Relaxed structures from a DFT study of a Ga vacancy near the interface of Si3N4 on the polar faces of Al0.25Ga0.75N

They can include metastable forms and reference structures, such as a clean host or a free molecule. Learned potentials proposed many of the starting structures, and made any amorphous part.

A periodic cell (Al20Ga54H21N146Si50, charge +3), relaxed in r2SCAN:
291
Lattice="11.4786 0 0 -0.4415 11.4701 0 -0.3003 -0.2072 23.7841" pbc="T T T"
H 7.316 10.395 0.036
N 10.189 1.181 0.497
N 0.042 6.609 0.536
N 9.174 4.381 0.673
N 6.979 1.974 0.803
N 3.818 2.698 0.833
N 0.745 3.502 0.834
N 6.072 5.017 0.755
N 10.551 9.667 0.838
N 4.291 11.068 0.781
N 5.223 8.04 0.906
N 2.099 8.889 0.863
N 1.62 0.388 0.998
N 3.091 5.79 0.955
N 8.3 7.36 0.963
N 7.467 10.436 1.036
Ga 8.744 2.468 1.21
Ga 10.176 7.834 1.279
Al 9.256 10.96 1.333
Ga 6.504 0.277 1.411
Ga 3.349 0.881 1.429
Al 0.395 1.669 1.353
Ga 5.663 3.178 1.369
Ga 2.564 4.079 1.441
Ga 10.954 4.852 1.381
Ga 7.817 5.519 1.374
Al 4.752 6.258 1.425
Ga 1.783 7.033 1.371
Al 0.815 10.166 1.447
Ga 6.95 8.655 1.481
Ga 3.873 9.329 1.489
N 8.781 2.482 3.247
N 0.347 1.737 3.279
N 5.645 3.31 3.347
N 10.959 4.821 3.292
N 10.118 7.803 3.301
N 9.231 10.891 3.286
N 6.507 0.192 3.374
N 3.467 0.934 3.392
N 2.565 4.043 3.4
N 7.82 5.513 3.36
N 4.826 6.324 3.36
N 1.73 7.101 3.364
N 3.879 9.31 3.426
N 0.798 10.04 3.391
N 6.95 8.6 3.468
Ga 8.335 7.315 3.58
Ga 1.66 0.424 3.915
Ga 10.098 1.226 3.926
Ga 6.983 2.009 3.893
Ga 9.225 4.247 3.899
Al 6.063 5.041 3.935
Al 3.031 5.816 3.901
Ga 7.442 10.448 3.941
Ga 3.881 2.738 3.966
Ga 0.8 3.502 3.959
Al 5.191 8.063 3.985
Al 2.114 8.828 3.997
Ga 10.504 9.568 3.978
Ga 4.321 11.134 4.026
Ga -0.014 6.555 4.056
N 6.1 5.045 5.832
N 3.041 5.832 5.839
N 1.655 0.395 5.905
N 10.106 1.201 5.89
N 6.981 1.979 5.886
N 3.871 2.73 5.918
N 0.776 3.487 5.92
N 9.275 4.263 5.865
N 0.069 6.442 5.919
N 5.171 8.13 5.878
N 2.139 8.835 5.905
N 7.401 10.507 5.911
N 4.353 11.122 5.989
N 10.435 9.494 6.115
Al 6.496 0.277 6.53
Ga 8.767 2.452 6.506
Ga 5.619 3.224 6.526
Ga 2.555 4.051 6.503
Al 11.023 4.808 6.486
Ga 7.816 5.203 6.546
Ga 4.765 6.313 6.524
Al 1.7 7.053 6.454
Al 3.832 9.378 6.527
Ga 3.42 0.95 6.564
Ga 0.399 1.716 6.569
Ga 6.711 8.912 6.597
Ga 0.854 10.101 6.624
Ga 9.138 10.994 6.609
N 9.771 8.45 6.769
N 9.903 8.293 8.031
N 6.531 0.24 8.428
N 8.752 2.534 8.44
N 10.998 4.772 8.397
N 7.845 5.578 8.38
N 1.767 7.117 8.363
N 6.912 8.668 8.439
N 3.919 9.343 8.409
N 3.43 1.02 8.523
N 0.421 1.697 8.539
N 5.638 3.309 8.475
N 2.619 4.016 8.474
N 4.847 6.333 8.469
N 9.186 10.985 8.521
N 0.884 10.216 8.563
Ga 8.274 7.39 8.921
Ga 9.228 4.317 9.047
Ga 0.164 6.429 9.032
Ga 10.09 1.3 9.148
Ga 6.976 2.022 9.109
Al 3.907 2.77 9.113
Al 6.095 5.045 9.067
Ga 3.062 5.802 9.1
Al 5.185 8.101 9.061
Ga 7.416 10.473 9.141
Ga 4.304 11.153 9.085
Al 1.747 0.484 9.204
Ga 0.876 3.488 9.152
Ga 2.172 8.868 9.155
Ga 10.602 9.866 9.231
N 8.382 7.415 10.814
N 9.199 4.331 10.941
N 6.148 5.023 10.935
N -0.02 6.669 10.889
N 5.218 8.101 10.921
N 3.916 2.784 11.002
N 2.973 5.854 11.031
N 4.267 11.065 11.011
N 1.692 0.472 11.108
N 10.069 1.319 11.07
N 7.043 2 11.06
N 0.825 3.51 11.134
N 2.196 8.821 11.094
N 7.431 10.432 11.063
N 10.563 9.784 11.192
Ga 10.97 4.872 11.542
Ga 6.459 0.193 11.618
Al 8.782 2.597 11.597
Ga 7.879 5.652 11.57
Ga 4.792 6.284 11.579
Ga 10.106 7.933 11.587
Ga 6.995 8.608 11.556
Al 3.944 9.289 11.644
Ga 3.481 0.99 11.738
Al 0.357 1.719 11.685
Ga 5.677 3.246 11.661
Al 1.688 7.091 11.685
Ga 2.617 4.068 11.807
Ga 9.122 11.058 11.811
Ga 0.971 10.138 11.908
H 0.22 1.494 13.249
H 3.68 1.132 13.302
N 6.099 0.028 13.435
N 8.946 2.963 13.387
N 10.806 5.218 13.44
N 6.992 8.281 13.422
N 8.096 5.794 13.465
N 5.021 6.115 13.456
N 1.396 7.163 13.533
N 10.002 7.833 13.464
N 4.068 8.705 13.56
N 5.589 3.154 13.729
N 2.963 4.29 13.661
N 9.036 0.002 13.802
N 1.577 9.838 13.814
H -0.006 4.549 13.875
Si 9.155 4.584 13.935
H 6.56 3.406 13.953
Si 8.407 7.435 14.005
Si 5.499 7.626 14.048
H 4.269 9.631 13.977
Si -0.206 6.856 14.118
Si 4.564 4.664 14.229
H 0.451 2.654 14.299
Si 2.39 8.348 14.325
H 9.336 10.985 14.371
Si 5.623 1.357 14.482
Si 6.967 11.193 14.498
Si 8.851 1.741 14.577
N 0.552 3.41 14.986
Si 2.178 3.904 15.127
Si 0.895 10.611 15.114
N 7.279 1.395 15.155
N 1.526 0.813 15.374
N 10.668 10.652 15.528
N 9.21 4.339 15.596
N 3.379 2.741 15.703
N 8.473 7.868 15.702
N 4.667 0.469 15.773
N 10.107 1.848 15.766
N 5.698 7.66 15.751
N 6.595 10.178 15.787
N -0.382 6.799 15.86
Si 10.624 3.469 16.026
N 4.716 4.839 15.953
N 2.811 8.044 16
Si -0.098 0.81 16.145
Si 3.026 1.181 16.144
H 9.042 5.118 16.219
N 1.953 5.259 16.245
Si 7.043 8.592 16.303
Si 4.376 7.926 16.749
N 1.282 10.016 16.744
Si 4.544 3.345 16.849
Si 9.806 7.586 16.752
Si 5.271 10.862 16.787
H 6.443 2.08 16.951
Si 0.502 5.754 17.007
Si 3.443 5.393 17.061
Si -0.37 10.194 17.152
N 4.244 9.573 17.383
N 11.077 4.211 17.468
Si 2.508 9.164 17.455
N 5.7 2.366 17.594
H 6.805 6.036 17.688
N 2.595 1.348 17.788
N 10.297 8.912 17.796
N -0.146 0.31 17.862
N 9.395 6.429 17.936
N 6.853 0.112 18.04
N 4.057 6.701 17.953
N 7.084 8.76 18.013
N 3.491 4.001 18.058
H 2.039 0.609 18.192
N 0.599 6.746 18.442
H 8.742 2.133 18.511
Si 7.924 5.982 18.643
Si 7.372 10.351 18.747
Si 2.668 2.726 18.794
Si 10.061 3.878 18.908
Si 5.916 1.265 19.019
N 9.643 2.198 18.981
N 8.353 4.419 19.194
Si 10.56 6.506 19.226
N 2.108 8.842 19.189
Si 10.356 0.674 19.273
N 8.977 10.661 19.367
Si 10.108 9.287 19.5
Si 6.496 8.11 19.573
Si 4.268 6.27 19.678
N 4.981 -0.08 19.823
N 1.294 3.015 19.826
Si 1.604 7.261 19.79
N 10.926 4.972 19.937
N 3.806 2.289 19.983
N 5.42 4.893 20.033
N 2.559 5.85 20.127
N 7.491 6.845 20.102
N 4.889 7.913 20.131
N 6.399 2.464 20.243
N 9.888 7.762 20.179
N 6.642 9.734 20.186
Si 7.104 4.037 20.286
N 2.139 0.304 20.363
Si 1.712 10.05 20.436
Si 1.125 4.644 20.463
N -0.031 9.872 20.461
Si 3.771 0.728 20.65
Si 4.89 3.356 20.612
Si 4.776 9.716 20.663
Si 1.124 1.58 20.902
N 10.983 0.921 20.997
H -0.39 10.687 20.974
Si 8.681 7.352 21.325
N 0.701 7.357 21.416
H 0.159 8.222 21.376
N 3.13 9.858 21.54
Si 7.25 10.057 21.786
N 8.366 0.247 22.029
N 7.34 4.314 22.035
N 0.773 4.81 22.184
N 9.542 6.012 22.227
N 8.179 8.699 22.224
H 7.55 0.816 22.286
N 4.065 0.926 22.336
N 4.495 3.635 22.272
N 5.525 10.121 22.283
Si 9.803 1.233 22.351
N 1.657 2.268 22.402
N 10.098 3.012 22.383
H 5.456 6.147 22.4
Si -0.164 6.223 22.479
Si 8.954 4.385 22.669
Si 5.749 4.747 22.767
Si 4.039 10.809 22.802
Si 3.411 2.396 22.888
Si 0.365 3.329 22.887
H 1.858 8.687 23.622
H 10.214 9.461 23.595
H 7.954 7.353 23.729
H 4.943 7.903 23.667

A periodic cell (Al20Ga54H21N146Si50, charge +3), relaxed in r2SCAN:
291
Lattice="11.4786 0 0 -0.4415 11.4701 0 -0.3003 -0.2072 23.7841" pbc="T T T"
H 7.21 10.375 0.015
N 10.18 1.204 0.476
N 0.028 6.626 0.542
N 9.169 4.401 0.685
N 6.973 1.989 0.801
N 3.812 2.719 0.833
N 0.73 3.525 0.844
N 6.061 5.035 0.763
N 2.096 8.891 0.845
N 10.546 9.693 0.795
N 4.284 11.08 0.78
N 1.617 0.421 0.949
N 5.209 8.047 0.911
N 3.067 5.813 1.002
N 8.284 7.377 0.954
N 7.439 10.44 1
Ga 8.737 2.482 1.212
Al 0.385 1.679 1.344
Ga 10.156 7.87 1.257
Al 9.231 10.977 1.286
Ga 6.499 0.29 1.412
Ga 3.341 0.897 1.42
Ga 5.659 3.192 1.371
Ga 2.553 4.087 1.447
Ga 10.943 4.877 1.396
Ga 7.808 5.54 1.383
Al 4.738 6.271 1.44
Ga 1.753 7.053 1.385
Al 0.82 10.194 1.402
Ga 6.936 8.668 1.485
Ga 3.862 9.341 1.486
N 8.775 2.506 3.246
N 9.205 10.937 3.207
N 0.34 1.751 3.271
N 5.643 3.326 3.348
N 10.948 4.859 3.335
N 10.102 7.864 3.27
N 0.846 10.073 3.309
N 6.504 0.203 3.371
N 3.476 0.952 3.378
N 2.557 4.05 3.406
N 7.813 5.543 3.373
N 4.801 6.332 3.379
N 1.674 7.106 3.424
N 3.871 9.314 3.423
N 6.934 8.615 3.467
Ga 8.332 7.353 3.587
Ga 1.67 0.436 3.905
Ga 10.087 1.228 3.929
Ga 6.978 2.017 3.89
Ga 0.794 3.505 3.948
Ga 9.2 4.257 3.91
Al 6.052 5.055 3.94
Al 3.003 5.822 3.905
Ga 7.457 10.465 3.931
Ga 3.881 2.748 3.965
Ga -0.1 6.628 4.009
Al 5.179 8.074 3.989
Al 2.101 8.86 3.994
Ga 10.537 9.679 3.968
Ga 4.32 11.143 4.019
N 6.071 5.05 5.836
N 10.53 9.691 5.846
N 1.701 0.448 5.892
N 10.088 1.209 5.893
N 6.968 1.975 5.884
N 3.873 2.747 5.917
N 0.771 3.524 5.91
N 9.248 4.254 5.88
N 2.95 5.845 5.853
N 5.145 8.124 5.881
N 2.125 8.848 5.905
N 7.416 10.495 5.902
N 4.363 11.123 5.984
N -0.167 6.572 6.076
Al 6.519 0.26 6.523
Ga 0.385 1.698 6.545
Ga 8.752 2.413 6.505
Ga 5.617 3.218 6.532
Ga 2.555 4.037 6.526
Ga 4.728 6.312 6.527
Al 1.722 7.123 6.529
Al 3.817 9.39 6.524
Ga 0.748 10.124 6.524
Ga 9.258 10.854 6.528
Ga 3.437 0.957 6.555
Al 10.964 4.677 6.556
Ga 7.788 5.202 6.558
Ga 6.692 8.919 6.575
N 10.122 7.159 6.658
N 10.102 7.327 7.906
N 6.553 0.199 8.426
N 8.746 2.484 8.443
N 11.015 4.689 8.427
N 7.808 5.495 8.404
N 1.772 7.087 8.394
N 6.951 8.62 8.407
N 3.926 9.319 8.406
N 3.449 0.993 8.519
N 0.426 1.658 8.526
N 5.632 3.269 8.481
N 2.62 3.987 8.486
N 4.837 6.3 8.467
N 0.858 10.176 8.531
N 9.224 10.887 8.504
Ga 8.278 7.307 8.894
Ga 0.076 6.47 9.004
Al 5.197 8.067 9.046
Ga 10.085 1.262 9.123
Ga 6.973 1.985 9.113
Al 3.909 2.742 9.12
Ga 9.222 4.264 9.058
Al 6.077 5.002 9.075
Ga 3.046 5.781 9.115
Ga 7.447 10.43 9.127
Ga 4.323 11.125 9.081
Al 1.77 0.463 9.176
Ga 0.878 3.45 9.166
Ga 2.168 8.851 9.151
Ga 10.668 10.057 9.389
N 8.398 7.393 10.79
N 9.206 4.308 10.948
N 6.145 4.999 10.944
N -0.012 6.648 10.891
N 5.229 8.078 10.907
N 3.92 2.761 11.008
N 2.976 5.832 11.042
N 4.276 11.043 11.009
N 1.696 0.443 11.086
N 10.071 1.289 11.057
N 7.047 1.977 11.065
N 0.831 3.48 11.146
N 2.199 8.806 11.093
N 7.442 10.409 11.058
N 10.576 9.787 11.271
Ga 10.983 4.858 11.537
Ga 7.008 8.582 11.543
Ga 6.465 0.169 11.617
Al 8.789 2.575 11.597
Ga 7.883 5.629 11.564
Ga 4.794 6.264 11.581
Ga 10.119 7.901 11.584
Al 3.954 9.264 11.631
Ga 3.485 0.967 11.731
Al 0.361 1.69 11.679
Ga 5.68 3.224 11.668
Al 1.686 7.07 11.681
Ga 2.62 4.046 11.814
Ga 1.004 10.126 11.944
Ga 9.106 11.054 11.853
H 0.222 1.443 13.242
H 3.653 1.098 13.295
N 6.106 0.029 13.439
N 8.957 2.947 13.386
N 10.813 5.206 13.44
N 6.998 8.267 13.413
N 8.102 5.781 13.46
N 5.026 6.106 13.459
N 1.399 7.159 13.534
N 10.004 7.82 13.463
N 4.075 8.694 13.553
N 5.591 3.144 13.737
N 2.965 4.283 13.666
N 9.04 -0.006 13.817
N 1.594 9.835 13.828
H 0 4.538 13.876
Si 9.164 4.572 13.929
H 6.562 3.4 13.957
Si 8.411 7.423 14.002
Si 5.506 7.618 14.046
H 4.276 9.622 13.964
Si -0.202 6.847 14.118
Si 4.565 4.659 14.233
H 0.457 2.642 14.31
Si 2.399 8.337 14.327
H 9.342 10.978 14.389
Si 5.633 1.356 14.491
Si 6.969 11.191 14.506
Si 8.855 1.738 14.586
N 0.557 3.401 14.992
Si 2.18 3.901 15.132
Si 0.904 10.61 15.123
N 7.285 1.392 15.165
N 1.534 0.811 15.381
N 10.675 10.652 15.53
N 9.212 4.33 15.592
N 3.384 2.742 15.71
N 5.702 7.659 15.749
N 8.475 7.863 15.7
N 4.672 0.471 15.778
N 10.112 1.844 15.773
N 6.598 10.175 15.792
N -0.38 6.797 15.861
Si 10.627 3.466 16.032
N 4.719 4.841 15.956
N 2.818 8.042 16.002
Si -0.09 0.81 16.15
Si 3.032 1.183 16.151
H 9.037 5.111 16.212
N 1.954 5.259 16.247
Si 7.047 8.589 16.305
Si 4.381 7.927 16.75
N 1.286 10.013 16.75
Si 9.808 7.585 16.752
Si 5.274 10.862 16.793
Si 4.547 3.349 16.856
H 6.446 2.084 16.956
Si 0.503 5.755 17.01
Si 3.444 5.397 17.062
Si -0.366 10.193 17.155
N 4.248 9.573 17.385
N 11.078 4.215 17.471
Si 2.513 9.163 17.46
N 5.704 2.372 17.599
H 6.807 6.038 17.691
N 2.597 1.353 17.795
N 10.296 8.913 17.795
N -0.142 0.311 17.866
N 9.396 6.431 17.937
N 6.853 0.116 18.041
N 4.059 6.705 17.956
N 7.086 8.762 18.014
N 3.492 4.007 18.061
H 2.042 0.614 18.2
N 0.602 6.751 18.444
H 8.743 2.139 18.51
Si 7.925 5.986 18.647
Si 7.373 10.356 18.747
Si 2.667 2.734 18.798
Si 10.062 3.884 18.913
Si 5.918 1.272 19.024
N 9.644 2.203 18.979
N 8.354 4.425 19.202
Si 10.562 6.512 19.226
N 2.109 8.849 19.194
Si 10.358 0.68 19.275
N 8.978 10.667 19.367
Si 10.108 9.292 19.5
Si 6.497 8.117 19.576
Si 4.27 6.278 19.681
N 4.979 -0.069 19.824
N 1.292 3.025 19.828
Si 1.604 7.268 19.794
N 10.927 4.98 19.94
N 3.804 2.301 19.988
N 5.421 4.903 20.036
N 2.56 5.859 20.132
N 7.492 6.853 20.104
N 4.889 7.921 20.134
N 6.398 2.474 20.249
N 9.89 7.768 20.178
N 6.641 9.743 20.184
Si 7.104 4.045 20.294
N 2.137 0.316 20.369
Si 1.712 10.061 20.439
Si 1.126 4.654 20.468
N -0.031 9.882 20.459
Si 4.89 3.366 20.616
Si 3.769 0.74 20.653
Si 4.777 9.726 20.663
Si 1.121 1.593 20.908
N 10.981 0.934 21
H -0.392 10.695 20.974
Si 8.682 7.364 21.325
N 0.701 7.37 21.421
H 0.16 8.235 21.377
N 3.131 9.87 21.54
Si 7.254 10.074 21.782
N 8.363 0.266 22.017
N 7.337 4.328 22.044
N 0.774 4.827 22.19
N 9.54 6.027 22.23
N 8.182 8.715 22.216
H 7.546 0.829 22.283
N 4.063 0.941 22.338
N 4.492 3.651 22.275
N 5.525 10.137 22.28
Si 9.798 1.253 22.351
N 1.652 2.29 22.405
N 10.094 3.034 22.382
H 5.455 6.161 22.402
Si -0.166 6.238 22.481
Si 8.951 4.402 22.676
Si 5.745 4.762 22.773
Si 4.037 10.823 22.803
Si 3.405 2.412 22.889
Si 0.357 3.348 22.893
H 1.872 8.646 23.607
H 10.205 9.476 23.553
H 7.928 7.364 23.72
H 4.931 7.9 23.672

A periodic cell (Al20Ga54H21N146Si50, charge +2, net moment 1 μB), relaxed in r2SCAN:
291
Lattice="11.4786 0 0 -0.4415 11.4701 0 -0.3003 -0.2072 23.7841" pbc="T T T"
H 7.257 10.316 0.028
N 10.187 1.188 0.484
N 0.046 6.611 0.529
N 9.17 4.4 0.687
N 6.982 1.977 0.803
N 3.827 2.698 0.843
N 0.748 3.503 0.839
N 6.092 5.021 0.778
N 10.547 9.665 0.82
N 4.291 11.07 0.781
N 8.294 7.364 0.917
N 5.235 8.037 0.917
N 2.108 8.887 0.855
N 1.622 0.39 0.985
N 3.101 5.788 0.954
N 7.454 10.417 1.015
Ga 8.739 2.488 1.231
Ga 10.146 7.826 1.287
Al 9.238 10.954 1.308
Ga 6.518 0.273 1.414
Ga 3.348 0.88 1.44
Al 0.393 1.665 1.355
Ga 5.678 3.188 1.397
Ga 10.954 4.857 1.393
Ga 7.837 5.568 1.447
Al 4.762 6.26 1.443
Ga 1.787 7.03 1.373
Al 0.813 10.161 1.429
Ga 2.571 4.081 1.452
Ga 6.978 8.625 1.538
Ga 3.886 9.321 1.492
N 10.13 7.783 3.246
N 9.211 10.904 3.248
N 0.341 1.728 3.28
N 8.782 2.499 3.259
N 10.968 4.814 3.3
N 6.502 0.204 3.371
N 3.46 0.936 3.401
N 5.655 3.327 3.369
N 2.569 4.037 3.406
N 7.844 5.566 3.396
N 4.831 6.323 3.371
N 1.742 7.091 3.363
N 3.877 9.31 3.428
N 0.801 10.035 3.368
N 6.949 8.605 3.464
Ga 1.649 0.407 3.911
Ga 10.084 1.218 3.93
Ga 6.986 2.011 3.91
Ga 9.218 4.274 3.927
Al 3.046 5.811 3.906
Ga 8.386 7.374 3.93
Ga 10.481 9.552 3.906
Ga 3.892 2.74 3.977
Ga 0.8 3.493 3.956
Al 6.101 5.065 3.966
Ga -0.016 6.565 4.042
Al 5.205 8.07 3.994
Al 2.115 8.822 3.988
Ga 7.427 10.441 3.95
Ga 4.322 11.132 4.023
N 3.06 5.811 5.845
N 1.617 0.334 5.911
N 10.076 1.182 5.903
N 6.976 1.968 5.896
N 3.894 2.722 5.931
N 0.787 3.453 5.923
N 9.274 4.291 5.893
N 6.183 5.089 5.862
N 0.102 6.403 5.913
N 8.511 7.598 5.928
N 5.184 8.133 5.888
N 2.133 8.814 5.902
N 10.252 9.375 5.947
N 7.366 10.497 5.92
N 4.339 11.119 5.986
Al 1.72 7.03 6.44
Al 6.499 0.243 6.521
Ga 3.408 0.926 6.536
Ga 0.371 1.68 6.543
Ga 8.747 2.497 6.485
Ga 5.674 3.275 6.504
Ga 2.566 4.031 6.49
Al 11.027 4.775 6.469
Ga 7.974 5.604 6.453
Ga 4.8 6.315 6.494
Ga 6.924 8.718 6.472
Al 3.857 9.362 6.507
Ga 0.735 9.996 6.548
N 9.639 8.213 6.599
Ga 9.13 10.909 6.551
N 6.521 0.227 8.435
N 8.739 2.518 8.439
N 10.998 4.732 8.398
N 7.849 5.566 8.392
N 1.776 7.092 8.361
N 6.896 8.671 8.425
N 3.885 9.339 8.406
N 3.413 0.995 8.509
N 0.403 1.662 8.532
N 5.629 3.29 8.472
N 2.612 3.997 8.473
N 4.853 6.325 8.467
N 0.802 10.149 8.53
N 9.185 10.916 8.513
Ga 9.207 4.308 9.023
Al 6.097 5.016 9.031
Ga 0.201 6.362 9.025
Ga 8.031 7.318 9.034
Al 5.164 8.108 9.024
Ga 10.057 1.291 9.116
Ga 6.964 2.008 9.09
Al 3.903 2.75 9.086
Ga 0.873 3.453 9.135
Ga 3.08 5.781 9.084
Ga 2.149 8.846 9.135
Ga 7.394 10.442 9.118
Ga 4.298 11.139 9.066
Al 1.741 0.46 9.16
Ga 10.614 10.067 9.393
N 9.194 4.325 10.936
N 6.143 5.017 10.921
N -0.024 6.662 10.877
N 8.373 7.419 10.86
N 5.213 8.099 10.904
N 3.907 2.771 10.987
N 2.969 5.844 11.024
N 4.258 11.057 11.003
N 1.678 0.445 11.074
N 10.056 1.304 11.056
N 7.035 1.996 11.055
N 0.82 3.494 11.128
N 2.18 8.816 11.086
N 7.423 10.434 11.063
N 10.553 9.803 11.277
Ga 10.963 4.856 11.529
Ga 6.444 0.195 11.607
Al 8.774 2.593 11.583
Ga 5.667 3.239 11.639
Ga 7.868 5.621 11.582
Ga 4.79 6.279 11.56
Ga 10.113 7.923 11.589
Ga 6.97 8.629 11.573
Al 3.935 9.28 11.622
Ga 3.469 0.98 11.713
Al 0.349 1.702 11.66
Al 1.688 7.082 11.676
Ga 2.613 4.056 11.793
Ga 0.99 10.138 11.937
Ga 9.084 11.076 11.85
H 0.224 1.463 13.228
H 3.63 1.112 13.28
N 6.094 0.041 13.432
N 8.947 2.957 13.379
N 10.805 5.213 13.432
N 5.018 6.113 13.445
N 6.985 8.277 13.429
N 8.091 5.786 13.473
N 1.391 7.165 13.527
N 9.998 7.823 13.464
N 4.064 8.701 13.55
N 5.58 3.152 13.722
N 2.957 4.289 13.652
N 9.028 0.004 13.817
N 1.58 9.839 13.824
H 6.552 3.406 13.937
H -0.006 4.543 13.865
Si 9.157 4.577 13.931
Si 8.402 7.429 14.006
Si 5.491 7.621 14.046
H 4.264 9.629 13.963
Si -0.208 6.851 14.117
Si 4.557 4.664 14.219
H 0.452 2.647 14.298
Si 2.39 8.344 14.324
H 9.329 10.986 14.386
Si 5.62 1.367 14.484
Si 6.955 11.202 14.502
Si 8.846 1.747 14.581
N 0.552 3.406 14.981
Si 2.176 3.906 15.12
Si 0.895 10.613 15.122
N 7.274 1.404 15.159
N 1.525 0.814 15.378
N 10.667 10.655 15.53
N 9.211 4.334 15.592
N 3.377 2.744 15.697
N 5.693 7.663 15.749
N 8.47 7.869 15.701
N 4.664 0.475 15.772
N 10.107 1.848 15.765
N 6.587 10.182 15.785
N 4.71 4.844 15.943
N -0.385 6.799 15.857
Si 10.627 3.468 16.026
N 2.809 8.045 15.998
Si 3.025 1.187 16.146
Si -0.099 0.812 16.15
H 9.038 5.112 16.215
N 1.95 5.262 16.236
Si 7.039 8.596 16.302
Si 4.373 7.929 16.75
N 1.279 10.016 16.746
Si 4.541 3.352 16.845
Si 9.804 7.588 16.753
Si 5.267 10.868 16.791
H 6.443 2.09 16.951
Si 0.501 5.756 17.006
Si 3.438 5.399 17.056
Si -0.373 10.198 17.156
N 4.239 9.577 17.378
N 11.079 4.214 17.465
Si 2.505 9.165 17.46
N 5.697 2.376 17.59
H 6.81 6.041 17.688
N 2.594 1.357 17.788
N 10.291 8.916 17.793
N -0.146 0.315 17.863
N 9.397 6.429 17.933
N 6.847 0.122 18.035
N 3.485 4.007 18.049
N 4.054 6.705 17.95
N 7.082 8.769 18.009
H 2.046 0.616 18.199
N 0.603 6.752 18.435
H 8.727 2.142 18.545
Si 7.926 5.987 18.648
Si 7.368 10.362 18.744
Si 2.671 2.733 18.798
Si 10.061 3.884 18.911
Si 5.907 1.279 19.022
N 9.646 2.205 18.976
N 8.355 4.426 19.198
Si 10.566 6.509 19.223
N 2.106 8.847 19.189
Si 10.358 0.682 19.282
N 8.975 10.67 19.361
Si 10.105 9.293 19.502
Si 6.499 8.121 19.576
Si 4.272 6.275 19.68
N 4.976 -0.07 19.815
N 1.298 3.021 19.827
Si 1.603 7.264 19.794
N 10.933 4.977 19.93
N 3.819 2.298 19.977
N 5.421 4.9 20.024
N 2.562 5.855 20.124
N 7.496 6.857 20.1
N 4.89 7.921 20.126
N 6.403 2.474 20.241
N 9.895 7.765 20.17
N 6.637 9.749 20.178
Si 7.109 4.045 20.298
N 2.14 0.315 20.361
Si 1.714 10.06 20.438
Si 1.127 4.648 20.469
N -0.031 9.884 20.453
Si 4.895 3.367 20.622
Si 3.772 0.737 20.654
Si 4.777 9.729 20.663
Si 1.125 1.589 20.911
N 10.984 0.93 21
H -0.391 10.695 20.972
Si 8.692 7.366 21.325
N 0.703 7.361 21.411
H 0.16 8.224 21.373
N 3.132 9.869 21.534
Si 7.256 10.084 21.779
N 8.362 0.275 22.015
N 7.344 4.321 22.04
N 0.776 4.816 22.183
N 9.546 6.022 22.218
N 8.203 8.737 22.184
H 7.551 0.83 22.313
N 4.068 0.934 22.334
N 4.506 3.64 22.279
N 5.526 10.138 22.27
Si 9.8 1.25 22.369
N 1.664 2.28 22.402
N 10.101 3.028 22.385
H 5.462 6.139 22.408
Si -0.161 6.229 22.492
Si 8.953 4.4 22.691
Si 5.762 4.748 22.802
Si 4.041 10.818 22.811
Si 3.419 2.403 22.902
Si 0.368 3.338 22.897
H 1.874 8.676 23.616
H 10.204 9.453 23.579
H 7.922 7.316 23.689
H 4.966 7.894 23.68
